Computed values

With r2SCAN+rVV10, we obtain for Ni₁₀PbSiAs₂ (space group #139) (remark: doubtful: the cell and its end members may not have kept one structure) an energy of mixing from Ni5PbAs and Ni5SiAs in the P4/mmm structure of 23.04 meV/atom.